First-principles data

| crystal | symmetry | case | method | remark | result | lab value |
|---|---|---|---|---|---|---|
| hexagonal Co2Nb | P63/mmc, hexagonal | +0.8% biaxial strain parallel to (0001) | HISS | - | theoretical energy band gap 0.00 eV | unstrained Co2Nb (MgCu2 type, Fd-3m): band gap = 0 eV (a metal, no gap) |
| monoclinic KHSe | P21/m, monoclinic | keeping the RbHSe lattice | r²SCAN | - | shear modulus (VRH average) 4.43 GPa; E_Hill 10.97 GPa; Poisson's ratio from the Hill-averaged bulk and shear moduli 0.237; longitudinal sound speed in the polycrystalline material 2.396 km s⁻¹; polycrystalline shear wave velocity 1.406 km s⁻¹ | - |
| monoclinic Ga2AlZr6N3 | C2/m, monoclinic | - | r²SCAN+SOC | - | density of states within about 0.4 eV of the Fermi energy 0.360 states/eV per atom | - |
| orthorhombic NiZr2Si3 | Fmmm, orthorhombic | - | LDA | - | density of states within about 0.4 eV of the Fermi energy 0.285 states/eV per atom | - |
| La5Ag4Si | P4/mmm | - | PET-OMAD-S (machine-learned potential) | - | shear modulus (VRH average) 13.86 GPa; E_Hill 38.48 GPa; elastic stiffness constant C11 72.92 GPa; elastic stiffness constant C12 60.95 GPa; elastic stiffness constant C13 49.60 GPa; elastic stiffness constant C33 60.86 GPa | - |
| tetragonal CoCr2Ge | P4/mmm, tetragonal | - | PBEsol | - | formation energy per atom -0.03 eV/atom | - |
| rhombohedral Bi4ZnMgSe8 | R3m, rhombohedral | keeping the MgZnIn4Se8 lattice | HSE06 | - | average nearest-neighbour interatomic distance 2.652 Å; average distance from the Bi site to its first coordination shell 2.870 Å | - |
| orthorhombic CoW5 | Cmmm, orthorhombic | - | r²SCAN | - | density of states within about 0.2 eV of the Fermi energy 0.526 states/eV per atom; spin polarisation near the Fermi level 8.79 %; largest atomic spin magnetic moment 1.834 μB | - |
| tetragonal PbCuAu2Te4 | I-42m, tetragonal | - | r²SCAN | - | V/N 31.1 Å³ per atom | - |
| rhombohedral Mn12Si5 | R32, rhombohedral | - | r²SCAN | - | formation energy per atom -0.21 eV/atom | - |
| tetragonal GaCuMn2 | P4/mmm, tetragonal | - | MS-B86bl | doubtful: it includes the strain energy of another functional's geometry | formation energy per atom -0.09 eV/atom | - |
| Ta4Fe2NiPtSn4 | I-4 | - | HSE06 | - | theoretical energy band gap 0.91 eV | - |
| TaTiPt10 | Pmmm | - | PBEsol | - | V/N 15.1 Å³ per atom | - |
| TiNi4Al5 | P4/mmm | -2% biaxial strain in the (001) plane | TPSS | - | density of states within about 0.2 eV of the Fermi energy 0.508 states/eV per atom; energy relative to the unstrained structure 6.794 meV/atom; mean in-plane stress σ∥ (positive = tensile) -3.571 GPa | - |
| hexagonal Ru6MoCr | P-6m2, hexagonal | - | HSE06 | - | density of states within about 0.2 eV of the Fermi energy 0.854 states/eV per atom | - |
| MoRu4Al3 | P4/mmm | - | r²SCAN | - | bulk modulus 244 GPa | - |
| Na2Li2MoO4 | C2/m | - | N12 | doubtful: it includes the strain energy of another functional's geometry | formation energy per atom -1.67 eV/atom | - |
| trigonal Cu2AgNi3 | P3m1, trigonal | - | EAM (force field) | without LO-TO splitting | maximum zone-center phonon frequency (no LO-TO splitting) 280 1/cm | - |
| orthorhombic Mg8SeTe7 | Pmm2, orthorhombic | uniaxial strain ∥ [010]: +3% | r²SCAN0 | - | theoretical minimum vertical band gap 3.914 eV | - |
| trigonal WHf4Se5Te5 | P3m1, trigonal | - | PET-OMat-S (machine-learned potential) | doubtful: it includes the strain energy of another functional's geometry | formation energy per atom -0.84 eV/atom | - |
| Y2AgCd | P4/mmm | +3.6% biaxial strain in the (001) plane | BLYP | - | V/N 26.6 Å³ per atom | - |
| orthorhombic NiCaSi2 | Cmmm, orthorhombic | - | HSE06 | - | density of states within about 0.2 eV of the Fermi energy 0.279 states/eV per atom; shear modulus (VRH average) 70.24 GPa; E_Hill 171.3 GPa; energy difference ΔE with respect to the Cmcm phase 17.88 meV/atom; Poisson's ratio from the Hill-averaged bulk and shear moduli 0.219; longitudinal sound speed in the polycrystalline material 7.112 km s⁻¹ | - |
| trigonal Pb3SeTe2 | P-3m1, trigonal | - | PET-OMAD-S (machine-learned potential) | - | shear modulus (VRH average) 20.14 GPa; E_Hill 52.22 GPa; Poisson's ratio from the Hill-averaged bulk and shear moduli 0.296; longitudinal sound speed in the polycrystalline material 2.888 km s⁻¹; polycrystalline shear wave velocity 1.554 km s⁻¹; Debye temperature from elastic constants 163.2 K | - |
| MnPtNi2 | P4/mmm | - | LDA | - | atomic orbital magnetic moment (most magnetic element) 0.098 μB | - |